Simulation summary

orthorhombic B₅N₃As₂ (Imm2); PET-OMAD-S (machine-learned potential); formation energy: -0.32 eV per atom
tetragonal CdAl₂GeN₄ (I-42m); hybrid DFT (HSE06); calculated band gap: 3.41 eV
cubic BaSc₂Mg (Fm-3m); DFT (r2SCAN); volume: 29.3 Å³ per atom
Nb3Fe3Ni3InGa2 (Imm2); PBEsol+DMFT; calculated band gap: 0.00 eV